Calculated properties

When MnBiO in R3̄m is calculated with GAM, the total magnetic moment per atom is 1.43 μB per atom.